DFT results

Task: estimate the r2SCAN+rVV10 result for C16H30N4O2S2 [#2].
Answer: occupation n_2p per N atom 3.4, mean energy of the filled nitrogen 2p states measured from the valence band edge -5.91 eV, occupation n_3p per S atom 4.4 and mean energy of the filled sulfur 3p states measured from the valence band edge -1.19 eV

Q: What does r2SCAN give for La-123 (Ba2LaCu3O7) [#99]?
A: The occupation n_3d per Cu atom is 9.2, the band center ε_3d − EF of occupied Cu states is -3.11 eV, the occupation n_2p per O atom is 5.1 and the band center ε_2p − EF of occupied O states is -2.71 eV.

Q: What does r2SCAN give for Hf2Pd2Ag2InAl [P-4m2]?
A: The occupation n_5s per In atom is 1.1, the band center ε_5s − EF of occupied In states is -6.57 eV, the occupation n_5p per In atom is 2.6, the band center ε_5p − EF of occupied In states is -3.12 eV, the occupation n_3p per Al atom is 2.6 and the band center ε_3p − EF of occupied Al states is -3.14 eV.

Task: estimate the r2SCAN result for CaCu2ZnGa [#44].
Answer: occupation n_3d per Cu atom 9.8, band center ε_3d − EF of occupied Cu states -3.09 eV, occupation n_3d per Zn atom 10, band center ε_3d − EF of occupied Zn states -7.44 eV, occupation n_4s per Ga atom 1.6 and band center ε_4s − EF of occupied Ga states -6.47 eV

Task: estimate the r2SCAN result for ZrAgB [#164].
Answer: occupation n_4d per Zr atom 3.0, band center ε_4d − EF of occupied Zr states -2.53 eV, occupation n_4d per Ag atom 9.8, band center ε_4d − EF of occupied Ag states -4.88 eV, occupation n_2p per B atom 2.5 and band center ε_2p − EF of occupied B states -4.66 eV

Task: estimate the r2SCAN result for Rb2SrCd2O4 [#12].
Answer: occupation n_4p per Rb atom 6.0, mean energy of the filled rubidium 4p states measured from the valence band edge -9.98 eV, occupation n_4d per Cd atom 9.9, mean energy of the filled cadmium 4d states measured from the valence band edge -6.86 eV, occupation n_2p per O atom 5.3 and mean energy of the filled oxygen 2p states measured from the valence band edge -1.12 eV

Q: What does r2SCAN+rVV10 give for Be2Te7Cl6 [#58]?
A: The occupation n_5s per Te atom is 1.9, the mean energy of the filled tellurium 5s states measured from the valence band edge is -10.91 eV, the occupation n_5p per Te atom is 3.8, the mean energy of the filled tellurium 5p states measured from the valence band edge is -2.63 eV, the occupation n_3p per Cl atom is 5.4 and the mean energy of the filled chlorine 3p states measured from the valence band edge is -2.99 eV.

Q: What does r2SCAN+rVV10 give for Y6PtSb2 [P-62m]?
A: The occupation n_5p per Sb atom is 3.8 and the band center ε_5p − EF of occupied Sb states is -3.21 eV.